## In4AlGaSb6 (space group Pm)
MACE-MPA-0 (machine-learned potential) results
bulk modulus: 44 GPa